DFT results

r2SCAN with semicore states run on In-Ga-Zn oxide (amorphous, 3:1:1 metal atomic ratio), In atom (bonded to 6 O at 2.10 to 2.51 Å), melt-quench model no. 4, without defects (remark: such values missed their lab check, which had only other elements; a learned potential made the glass) finished: quadrupole coupling C_Q of ¹¹⁵In = 203 MHz
PBEsol run on yttrium-doped ZrO2 in the polar Pca2_1 phase, Y on 6.25% of cation sites with compensating V_O on 1.56% of O sites, Zr30Y2O63 SQS (one configuration), (111) film, in-plane strain 0% biaxial, single domain, long axis labelled 1, polarization axis labelled 3 with its sense taken from the fluorite parent (remark: not checked against measurements) finished: elastic constant C11 = 347 GPa, elastic constant C22 = 364 GPa, elastic constant C33 = 360 GPa, elastic constant C23 = 125 GPa, elastic constant C13 = 113 GPa, elastic constant C12 = 144 GPa
PBEsol on r2SCAN geometries run on tantalum(IV) carbide (space group Fm-3m), point defect W_{Ta} (remark: not checked against measurements) finished: solution energy (against bulk W and bulk Ta) = 1.74 eV
ωB97M-V//ωB97X-D3(BJ) run on gaseous NbI2⁻, quintet, anion of: niobium diiodide finished: electronic energy of the triplet relative to the quintet = 0.28 eV
r2SCAN + Boltzmann transport with a constant mean free path run on SrCu2Ga (space group R-3m), r2SCAN structure (remark: not checked against measurements) finished: transverse orbital magnetoresistance Δρ/ρ (averaged over three axes, with field times mean free path at 100 T nm) = 1.3 %, transverse orbital magnetoresistance Δρ/ρ (averaged over three axes, with field times mean free path at 1000 T nm) = 33 %, longitudinal orbital magnetoresistance Δρ/ρ (averaged over three axes, with field times mean free path at 100 T nm) = 0.88 %, longitudinal orbital magnetoresistance Δρ/ρ (averaged over three axes, with field times mean free path at 1000 T nm) = 15 %
r2SCAN+rVV10 run on silicon (100)-(2×1) with a single hydrogen on each dimer atom, etch step (*O)(*Si)(*SiH)SiH + F2(g) → (*O)(*Si)SiHF + *SiHF (F2 breaking the Si-Si dimer bond; O inserted in one of its back bonds), lateral cell area of 1.18 nm² finished: zero-point correction to the reaction energy (from the separated reactants to the product) = 0.09 eV
ωB97M-V without VV10//ωB97X-D3(BJ) run on gaseous Cu(O2CH)2, name: bis(formato)copper (remark: not checked against measurements) finished: mean static electronic polarizability = 8.71 Å³
HSE06 run on wurtzite AlN with Zn on 25% of the cation sites and Ti on 25% of the cation sites, stress-free, one quasi-random Al24Zn12Ti12N48 cell (remark: the same calculation in r2SCAN+rVV10 missed its lab check) finished: optical permittivity perpendicular to c = 5.36, optical permittivity along c = 5.58
PBEsol run on 6-atom Ru cluster on β-Si3N4(10-10) with 4.5 NH2 and 4.5 NH per nm², lowest-energy isomer identified, without surface reaction (remark: the same calculation in r2SCAN+rVV10 missed its lab check; may include a change of the surface itself; rests on an intact structure that is metastable against reacting with the surface) finished: binding energy per atom against isolated adatoms (positive if bound) = 2.14 eV
r²SCAN run on N on O's site in amorphous InGaZnO4 of low density (5.53 g/cm³), at an O site originally bonded to Zn at 1.96 Å, In at 2.05 Å, In at 2.07 Å (remark: a learned potential made the glass; not checked against measurements, and a related check on crystals missed; a single hole may be bound too weakly; one site in one model; includes a lasting rearrangement of the glass; the holes would rather be in the valence band) finished: effective correlation energy U = 0.98 eV
ωB97M-V/SMD//B3LYP-D4 with 12 explicit outer waters plus a DLPNO-CCSD(T) correction found without them run on reaction [Ti(OH)4(H2O)2] + C5H9NO4 ⇌ [Ti(C5H7NO4)(OH)2(H2O)] + 3 H2O in aqueous solution, ligand, in any protonation state: L-glutamate (remark: not checked against measurements, and ωB97M-V/SMD's mean absolute error on binding constants is 1.8 log units) finished: log10 of the equilibrium constant at 25 °C = 5.6
HSE06 (relaxed in HSE06) run on interstitial O in amorphous Ga-Zn oxide (Ga:Zn = 1:1), at a site where it rests at charge 0 as a peroxide ion, with O bonded to Ga at 1.91 Å, Zn at 2.00 Å, and O bonded to Ga at 1.89 Å, Zn at 2.32 Å (remark: a learned potential made the glass; not checked against measurements, and a related check on crystals missed; one site in one model; a lower form of another sort isn't counted) finished: effective correlation energy U = -1.13 eV
PBEsol on r2SCAN geometries run on bare (111) face of Pt, one impact of a neutral 14.3 eV Xe atom, 45° off-normal incidence, aimed along a line 0.88 Å from one top-layer Pt atom and 1.29 Å from another, substrate temperature 0 K, at the instant of maximum force on the projectile (remark: not checked against measurements; one trajectory, not a mean) finished: potential energy (relative to the slab at rest and the projectile far away) = 6.21 eV
rev-vdW-DF2//r2SCAN+rVV10 run on clean TiN(100) surface, reaction Ru(EtCp)(dmpd) → Ru(EtCp)* + dmpd* (Ru(EtCp)(dmpd) = (2,4-dimethylpentadienyl)(ethylcyclopentadienyl)ruthenium) at a full inhibitor layer of bis(dimethylamino)dimethylsilane (bound by SiMe2(NMe2)2 → SiC4H12N* + C2H6N*; 1.1 per nm²), less one molecule per cell,, lateral cell area: 1.78 nm² (remark: not checked against measurements; from a constrained structure, not a true saddle; its electronic state is in doubt) finished: activation barrier (from the adsorbed state) = 2.51 eV
binary-encounter-Bethe (BEB) theory on Hartree-Fock orbitals with an ωB97M-V threshold run on gaseous TeCl(OMe), name: chloro(methoxo)tellurium (remark: not checked against measurements) finished: electron-impact ionization rate coefficient (Maxwellian electrons, kT = 2 eV) = 5e-16 m³/s, electron-impact ionization rate coefficient (Maxwellian electrons, kT = 3 eV) = 3.3e-15 m³/s, electron-impact ionization rate coefficient (Maxwellian electrons, kT = 5 eV) = 1.9e-14 m³/s, electron-impact ionization rate coefficient (Maxwellian electrons, kT = 10 eV) = 8.8e-14 m³/s
r²SCAN run on amorphous In-Ga-Zn oxide (In:Ga:Zn = 1:3:2), In atom (neighbours O at 2.04, 2.05, 2.09 and 2.09 Å; nearest metal Ga at 2.83 Å; 4.62 Å from the defect) at an O vacancy holding one H (charge 0; as H on metal; the missing O was bonded to 2 Ga and 1 Zn; nearest metals Ga at 1.7 Å, Zn at 2.0 Å, Ga at 2.8 Å, Ga at 3.3 Å and Ga at 3.3 Å) (remark: not checked against measurements; a learned potential made the glass; it may ionize in a larger cell; this method's Ga and In couplings were 30 to 70% too small in two measured radicals; the isotropic part lacks core polarization; this form is never the stable one in HSE06) finished: isotropic ¹¹⁵In hyperfine coupling = 248 MHz, principal ¹¹⁵In hyperfine value (smallest in size) = 235 MHz, principal ¹¹⁵In hyperfine value (middle in size) = 239 MHz, principal ¹¹⁵In hyperfine value (largest in size) = 271 MHz